We ran HSE06 on a vanadium substitutional on Zr in PZT 50/50 [R3m, #160] (remark: the carriers may be the host's own; a charge may not be stable; this method missed its lab check) and found that its lowest stable charge is -3 e. We ran rev-vdW-DF2 on an ordered monolayer of the phosphonic acid C12H11O3P (R-PO(OH)2 → RPO3H* + ½ H2, R = biphenyl-4-yl) on bare Mo(110) (3.58 molecules per nm², 1 per cell) (remark: this kind of calculation missed its lab check; such tilts were far too large) and found that its tilt of the tails from the surface normal is 41 degrees. We ran r2SCAN+rVV10 on the band of the less bonded N-H stretch of hydrogen-bonded NH2 bonded to Si (one mode per cell) at the reacting site after the step N-H* + Hf(NMe2)4 → N-Hf(NMe2)3* + HNMe2 on β-Si$_3$N$_4$(0001) with surface densities of 6.0 nm⁻² for NH$_2$ and 6.0 nm⁻² for NH (1.5 nm² cell) (remark: such values missed their lab check in r2SCAN+rVV10; the product may have lower forms) and found that its harmonic wavenumber is 3575 cm-1 and its harmonic wavenumber with D in place of H is 2628 cm-1. When a Zn atom (neighbours O at 1.90, 1.95, 2.03 and 2.05 Å; nearest metal In at 2.97 Å; 2.39 Å from the defect) at interstitial H (charge +1; as a hydroxyl; nearest metals Zn at 2.4 Å, Zn at 2.4 Å, In at 2.5 Å, Ga at 2.6 Å and Ga at 2.9 Å) in InGaZnO$_4$ quenched into the amorphous state at 3 K ps⁻¹ is calculated with r2SCAN ΔSCF (remark: not checked against measurements; a learned potential made the glass; includes a lasting rearrangement of the glass; without the cell's charged background, about 0.2 eV higher per unit of positive charge), the core-level Zn 2p binding-energy shift (relative to its element's mean in the defect-free film) is 0.02 eV.